{"compound": "GaAlB2N4", "space_group": "P3m1", "method": "PBEsol", "reciprocal of the direction-averaged inverse hole effective mass [m0]": 0.814, "Voigt–Reuss–Hill shear modulus [GPa]": 139.8, "VRH-averaged elastic modulus E [GPa]": 353.4, "elastic stiffness constant C11 [GPa]": 417.1, "elastic stiffness constant C12 [GPa]": 162.8}